* Co4Cu5Ni (P2/m), -0.8% uniaxial strain along [100]: DFT-PBEsol calculated band gap 0.00 eV
* VSnS₂Se₂ (#164): r2SCAN+rVV10 calculated band gap 0.00 eV